First-principles data

elementary step CH2C(CH)CH2* + O* → CH2C(C)CH2* + OH* on Ru(10-11) | optB88-vdW//rev-vdW-DF2 (remark: the same calculation in rev-vdW-DF2 missed its lab check) | activation energy relative to the separately adsorbed reactants: 1.21 eV
the reaction CH3C(O)CC(CH)O* + O* → CH2C(O)CC(CH)O* + OH* on Mo(110) | rev-vdW-DF2 (remark: this method missed its lab check) | activation energy relative to the separately adsorbed reactants: 1.58 eV